At the r2SCAN+rVV10 level, bismuth sesquioxide (space group Pnma) shows a formation enthalpy of -1.30 eV per atom. Experiment gives Bi2O3 (P21/c) a formation enthalpy of -573.9 kJ/mol, or -1.19 eV/atom.

At the r2SCAN level, AgHF3 (space group Pnma) shows a formation enthalpy of -1.43 eV per atom.